crystal & space group & system & method & result \\
\hline
Al$_{5}$Ir$_{2}$Nb & I4/mmm & - & GGA-PBEsol & density of states within about 0.2 eV of the Fermi energy 0.136 states/eV per atom; Hill-averaged shear modulus G$_{H}$ 104.2 GPa; E$_{VRH}$ 258.4 GPa; C11 305.6 GPa; C12 111.0 GPa; C13 103.2 GPa \\
Mg3Hg4Se7 & R3m & R3m order with 43% unlike pairs & GGA-PBEsol & atomic volume 27.7 Å³/atom \\